First-principles data

Calculations on [Sb(C4H4O6)(OH)4]- in aqueous media (octahedral, singlet, ligand bound by 1 alcohol O and 1 carboxyl O, protonated at alcohol O and carboxyl O; ligand, in any protonation state: L-tartrate) with ωB97M-V/SMD//B3LYP-D4 with no outer waters yield a Wiberg bond order from Sb to the ligand's alcohol O of 0.54, a Wiberg bond order from Sb to the ligand's carboxyl O of 0.40, a lowest Wiberg bond order from Sb to hydroxide of 0.55 and a highest Wiberg bond order from Sb to hydroxide of 0.62.